{"formula": "rhombohedral Al2ScRuO6", "sg": "R3, rhombohedral", "xc": "SevenNet-0 (machine-learned potential)", "enthalpy of formation [eV/atom]": -2.5}
{"formula": "monoclinic ScIn3Cu4O8", "sg": "C2/m, monoclinic", "xc": "MACE-MPA-0+D3(BJ) (machine-learned potential)", "enthalpy of formation [eV/atom]": -1.6}